Computed values

GGA-PBEsol predicts that GdSI (#59) has a ΔE(f → empty bands) in the Hubbard-I limit of 9.1 eV.
r²SCAN+rVV10 gives LaSb2 (I4/mmm) a mass density of 6.25 g/cc, a formation energy ΔE_cp relative to the most competing phases of 199 meV atom⁻¹, an atomization energy per atom of 4.12 eV per atom and a density of states at the Fermi level of 0.45 per eV per atom.
learned potential, on a structure that it relaxed and DFT didn't gives NiZnSb(111) (#216) a C adsorption energy from a machine-learned potential (structure relaxed with the same potential) of 3.96 eV, a MLIP adsorption energy of CH₃ (MLIP-relaxed structure) of 0.49 eV and a ΔE_C* − ΔE_CH₃* (ML potential, structure optimized with the same potential) of 3.46 eV.
r2SCAN meta-GGA predicts that Zr₂Sn₂C (#164) has a magnetic moment of 0.00 μB/atom.
r2SCAN meta-GGA predicts that AcPd2Al (R-3m) has a mass density of 8.73 g/cc, a formation energy ΔE_cp relative to the most competing phases of -16 meV atom⁻¹, an atomization energy per atom of 4.73 eV per atom and a density of states at the Fermi level of 0.52 per eV per atom.
r²SCAN, against HSE06's band edges predicts that interstitial hydrogen in wurtzite boron monophosphide has a position of the defect's donor level below E_CBM of 0.97 eV, a H_i acceptor level above the VBM of 0.74 eV and an energy separation between the deepest defect level and the nearest band edge of 0.74 eV.
DD-r²SCANH with spin-orbit coupling gives LaYAl2O6 (P21/m) a DD-r²SCANH direct–fundamental gap difference E_g,dir − E_g of 0.01 eV.
r2SCAN meta-GGA predicts that V₃SiN (#63) has a formation energy per atom of -0.90 eV per atom.